- amorphous In-Zn-O with In:Zn = 2:1, Zn atom (bonded to 4 O at 1.93 to 2.08 Å), defect-free, quenched sample 5: HSE06 on r2SCAN geometries (remark: such values missed their lab check; a learned potential made the glass) electric quadrupole interaction constant C_Q(⁶⁷Zn) 20.6 MHz
- alpha-quartz SiO₂, P–P complex (P_Si–P_Si), net spin 1 μB at charge -1 and 0 μB at charge -2, in a metastable form at charge -2: r2SCAN (remark: one charge is never the lowest (negative U); it has rearranged away from the named sites; such energies were too low in their lab check) vertical photoionization energy for electron emission from charge state -2 3.05 eV, classical (Franck-Condon) emission energy for radiative hole capture at charge -2 3.56 eV
- Br* on O-precovered, Si-terminated tetragonal MoSi₂(112) (12.1 O/nm²), 1.24 nm² cell: RPBE//rev-vdW-DF2 (remark: the same calculation in rev-vdW-DF2 missed its lab check on clean surfaces; the surface itself rearranges; the layer rearranges into a higher form than its reference, and a lower one may exist; the layer has a lower arrangement that the search missed; may include a further rebuilding of the surface) ΔE_ads (negative for stable adsorption) -2.77 eV, ΔΔE_ads vs. clean surface (positive = weaker binding) 0.12 eV
- an extra Co atom in amorphous Ta2O5, charge +2, Fermi level at mid-gap, mean over cells' lowest sites: r2SCAN (remark: not checked against measurements; a learned potential made the glass) dissolution energy relative to bulk Co -0.85 eV, solution energy with a gas-phase Co atom as reference -5.47 eV
- CH₃CH(CH₃)OH* → CH₃CH(CH₂)OH* + H* on Cp-precovered Ru(0001) (1.9 Cp/nm²), 1.59 nm² cell: r2SCAN+rVV10//rev-vdW-DF2 (remark: the same calculation in rev-vdW-DF2 missed its lab check on clean surfaces' barriers) activation energy from the adsorbed reactant 0.65 eV
- In-Ga-Zn oxide (amorphous, 2:1:3 metal atomic ratio), O atom (bonded to 2 In and 1 Ga at 1.84 to 2.17 Å), defect-free, quenched sample 3: HSE06 on r2SCAN geometries (remark: such values missed their lab check; a learned potential made the glass) NQCC C_Q for ¹⁷O 5.41 MHz
- CH₂NH* → CH₂N* + H* on the Al-terminated NiAl(100) surface: optB88-vdW//rev-vdW-DF2 (remark: the same calculation in rev-vdW-DF2 missed its lab check) activation energy from the adsorbed reactant 1.82 eV, energy of the activated complex relative to the reactant in the gas phase -1.07 eV
- Si, Bi–Au complex (Bi_Si–Au_Si), charge -1, spin 1/2, about C1 symmetry, nucleus: Si with 3 Si at 2.32 to 2.36 Å and 1 Au at 2.37 Å, 3.91 Å from the atom with the most spin: PBEsol on HSE06 geometries spin density integrated over the atom's Voronoi cell 0.129 electrons
- calcium- and tin-codoped wurtzite AlN, with 25% and 25% of cation sites occupied, respectively, stress-free, one quasi-random Al24Ca12Sn12N48 cell, lowest unconstrained path found for polarization reversal in 48 formula units: r2SCAN+rVV10 (remark: not checked against measurements) ΔEsw (switching barrier) 58.6 meV per formula unit
- AlGaS₂Se monolayer of the α-In₂Se₃ structure type, stacked S-Al-Se-Ga-S upward from the bottom, the polar form is the one with its fourfold metal below, in the reversed form with its fourfold metal above, on the polar form's lattice: r2SCAN+rVV10 (remark: not checked against measurements) total energy minus that of the polar structure -344.10 meV per 5-atom cell, electrostatic potential step ΔV (upper minus lower vacuum) 1.828 V
- θ-Al2O3 (C2/m), vacancy of Al, on the Al site with 4 O neighbours at a mean 1.77 Å, net spin 2 μB at charge -1 and 1 μB at charge -2, in a metastable form at charge -1: DD-r2SCAN + one-dimensional multiphonon theory with HSE06 coupling (remark: from an extrapolated curve; near or past the s-wave limit, so it only shows fast capture; depends on where the coupling is taken; such values missed their lab check badly, and real capture can be far faster) direct nonradiative multiphonon hole capture cross section at room temperature, initial charge state -2 2.6e-14 cm²
- GaN, Mg–Mg complex (Mg_Ga–Mg_Ga), charge -1, spin 1/2, about Cs symmetry, nucleus: Ga with 4 N at 1.93 to 1.95 Å, 1.93 Å from the atom with the most spin, mean of 2 alike: r2SCAN on HSE06 geometries (remark: the isotropic part lacks core polarization; in a test radical the isotropic part was over 25% off the all-electron value) gallium-69 contact hyperfine constant -88.9 MHz, Ga-69 dipolar hyperfine constant A_dip (A∥ = A_iso + 2A_dip) -2.18 MHz